DFT results

[MS-PBEl] Mn2C (No. 58), uniaxial strain ε = +1.6% along [010]: density of states within about 0.2 eV of the Fermi energy = 0.461 states/eV per atom, degree of spin polarisation around EF = -11.59 %, largest local magnetic moment (spin contribution) = 2.636 μ_B
[hybrid DFT (HSE06)] Zr6CrSb2 (No. 189): density of states within about 0.2 eV of the Fermi energy = 0.461 states/eV per atom
[AM05] ordered Au2Te0.5Se2.5 (No. 87): density of states within about 0.2 eV of the Fermi energy = 0.425 states/eV per atom
[DFT (LDA)] UNI (No. 129) (remark: doubtful): density of states within about 0.2 eV of the Fermi energy = 1.922 states/eV per atom, degree of spin polarisation around EF = 99.82 %
[DFT (r2SCAN)] NbMo2Se2Te4 (No. 156): density of states within about 0.2 eV of the Fermi energy = 0.488 states/eV per atom
[r2SCAN+rVV10] NbNi2 (No. 71), under +3.6% shear between [001] and [100]: density of states within about 0.2 eV of the Fermi energy = 0.698 states/eV per atom, average Fermi velocity = 4.032 10⁵ m/s, strain energy per atom = 2.602 meV/atom, shearing stress = 1.739 GPa
[AM05] HgTi2C (No. 166): density of states within about 0.2 eV of the Fermi energy = 0.460 states/eV per atom, average Fermi velocity = 3.600 10⁵ m/s
[r2SCAN-L] TiMoCo (No. 44), keeping the WMoCo lattice: density of states within about 0.2 eV of the Fermi energy = 1.126 states/eV per atom, average Fermi velocity = 2.340 10⁵ m/s
[HSE06+D3(BJ)] Bi3S4 (R-3m), +1.6% biaxial strain in the (0001) plane, other dimensions held: density of states within about 0.2 eV of the Fermi energy = 0.293 states/eV per atom, strain energy per atom = 5.874 meV/atom, average of the two in-plane principal stresses (tension taken as positive) = 2.251 GPa
[DFT (PBEsol)] RePd6Au2 (No. 12), +1% biaxial (010) strain at constant perpendicular cell length: density of states within about 0.2 eV of the Fermi energy = 1.167 states/eV per atom, strain energy per atom = 4.242 meV/atom, average of the two in-plane principal stresses (tension taken as positive) = 4.376 GPa
[DFT (PBEsol)] Zr2FeSi2 (No. 12), uniaxial strain ε = -1.5% along [001]: density of states within about 0.2 eV of the Fermi energy = 0.537 states/eV per atom, strain energy per atom = 2.672 meV/atom, uniaxial normal stress (compression negative) = -3.762 GPa
[DFT (LDA)] Ag3Al5 (No. 47), keeping the Ag3Sn5 lattice: density of states within about 0.2 eV of the Fermi energy = 0.456 states/eV per atom